DFT results

trigonal ordered Mg0.25Cd0.75S [P3m1] was studied in GGA-PBE, where its bulk modulus B equals 54 GPa.
tetragonal MgSnO2 [P4mm] was studied in rev-vdW-DF2, where its unit cell dimension a equals 3.868 Å, its c lattice constant equals 4.801 Å, its crystallographic density D_x equals 4.045 g/cc and its mean nearest-neighbour distance equals 2.056 Å.
tetragonal NaLiMnF4 [P4122] was studied in PBE+U, where its net magnetization equals 0.00 μB/atom.
hexagonal Ru2Pt [P63/mmc] (with the lattice vectors of Ru2Ni) was studied in GGA-PBE, where its calculated band gap E_g equals 0.00 eV.